We ran r²SCAN on an O atom (bonded to 2 Ga and 1 Zn; 3.61 Å from the defect) at an O vacancy (charge +2; the missing O was bonded to 1 In, 2 Ga and 1 Zn; nearest metals Ga at 1.9 Å, Ga at 2.0 Å, Zn at 2.1 Å, In at 2.5 Å and Zn at 3.7 Å) in low-density amorphous structure of InGaZnO4 at 5.24 grams per cubic centimetre (remark: such values missed their lab check; a learned potential made the glass; includes a lasting rearrangement of the glass) and found that its ¹⁷O QCC (C_Q) is 3.99 MHz and its asymmetry parameter η of the electric field gradient tensor is 0.56.